Q: What does GFN1-xTB (tight binding) give for InAl3As4 (space group Pmm2)?
A: The frequency of the lowest Γ-point optical mode (negative values denote imaginary frequencies) is -40.82 cm^-1.

Task: estimate the HSE result for monoclinic Ba2TcH7 (space group Cm) (sheared by +4.5% between the [001] and [010] axes) (remark: doubtful: the cell may not be fully relaxed).
Answer: frequency of the lowest Γ-point optical mode (negative values denote imaginary frequencies) 48.24 cm^-1

Q: What does HSE give for hexagonal ZrNbSiC (space group P63mc)?
A: The frequency of the lowest Γ-point optical mode (negative values denote imaginary frequencies) is 96.26 cm^-1.

Q: What does PET-OMat-S (machine-learned potential) give for tetragonal CdHfN2 (space group I41/amd)?
A: The frequency of the lowest Γ-point optical mode (negative values denote imaginary frequencies) is -61.93 cm^-1.